Simulation summary

Within BLYP, the (0001) surface of α-Ga2O3 (space group R-3c) (4.5 Å film) (remark: doubtful: it includes the strain energy of another functional's geometry) is found to have a surface energy γ of 0.95 J m⁻².